Q: What does r2SCAN give for Na₂LiSbS₄ (I-4) (remark: doubtful: it relaxed to a cell whose proportions differ from the given one's by over 8%)?
A: The V/N is 24.3 Å³ per atom.

Q: What does HSE06 give for CaPdO3 (P63mc)?
A: The V/N is 13.7 Å³ per atom.

Q: What does optPBE-vdW give for Ag₅SnSb (P4/mmm)?
A: The V/N is 21.8 Å³ per atom.

Task: estimate the r2SCAN result for Li₅HCl₄ (I4/mmm).
Answer: V/N 15.4 Å³ per atom

Task: estimate the Stillinger-Weber (force field) result for Cd₄SSe₂Te (P-4m2) (ε_[001] = -0.5%, uniaxial).
Answer: V/N 28.3 Å³ per atom

Q: What does PBEsol give for PbCd₅S₄Se₂ (P3m1)?
A: The V/N is 27.0 Å³ per atom.

Q: What does SevenNet-0 (machine-learned potential) give for NiAuIn (Imma) (-0.8% uniaxial strain along [010]) (remark: doubtful: it relaxed to a cell whose proportions differ from the given one's by over 8%)?
A: The V/N is 18.4 Å³ per atom.

Task: estimate the SevenNet-l3i5 (machine-learned potential) result for Rb₂MoOCl₅ (I4mm) (biaxially strained by -1% in the (110) plane).
Answer: V/N 29.2 Å³ per atom

Q: What does r2SCAN+rVV10 give for ZnPbO3 (R32) (R32 order with 57% unlike pairs)?
A: The V/N is 12.2 Å³ per atom.

Q: What does PBEsol give for YAgO2 (P63/mmc)?
A: The V/N is 16.1 Å³ per atom.

Task: estimate the PBEsol result for RuRh2Al3 (P4/mmm).
Answer: V/N 13.2 Å³ per atom

Task: estimate the PBEsol result for BaLa₂SnO₆ (R-3).
Answer: V/N 16.8 Å³ per atom

Q: What does MACE-MPA-0 (machine-learned potential) give for Cu4Al5 (P-1)?
A: The V/N is 13.9 Å³ per atom.

Task: estimate the r2SCAN result for Li₂BeSnSe₄ (I-4) (at 0.5 GPa).
Answer: V/N 22.7 Å³ per atom

Q: What does PET-OMAD-S (machine-learned potential) give for HgSnBi₂ (I-42d)?
A: The V/N is 37.6 Å³ per atom.

Task: estimate the r2SCAN result for InCr₄NiSe₈ (F-43m) (ε_[001] = +2.25%, uniaxial).
Answer: V/N 21.4 Å³ per atom